We ran RPBE on CoHf3Hg2Y3 (Amm2) (remark: doubtful: it includes the strain energy of another functional's geometry) and found that its formation energy is -0.1 eV atom⁻¹.
When zirconium silicate (Cmmm) is calculated with r²SCAN+D3(BJ), the formation energy is -3.1 eV atom⁻¹. Experiment gives ZrSiO4 (phase not stated) a formation enthalpy of -3.493 eV/atom (298 K).
We ran DFT-PBEsol on GeSiTiV (Pmm2) (remark: doubtful: it includes the strain energy of another functional's geometry) and found that its formation energy is -0.4 eV atom⁻¹.
When cubic perovskite BiAlO3 (Pm-3m) (started as Pm-3m) is calculated with MACE-MPA-0 (machine-learned potential), the formation energy is -2.2 eV atom⁻¹.